Ge$_3$I$_4$Br$_2$ in No. 12 / r2SCAN+D4 / elongation ratio of the Wulff shape: 1.01 / Wulff shape flatness: 1.82 / Wulff area ratio A$_{hkl}$/A$_{total}$ for the dominant form: 39 % / ΔE$_f$ (5 nm particle): -0.345 eV atom⁻¹
NaNb$_8$C$_6$As$_4$ in No. 6 / r2SCAN meta-GGA / volume per atom: 15.2 Å³ per atom